First-principles data

## Zr2ZnAl in I4/mmm, (100) surface, 10.7 Å film
HISS results
remark: doubtful: it includes the strain energy of another functional's geometry
γ_surf: 1.76 J/m²

## orthorhombic Cs2Ag2HfSe4 in C222, Sc(Hf), 1 in 4
PET-OMat-S (machine-learned potential) results
energy of substitution: 0.22 eV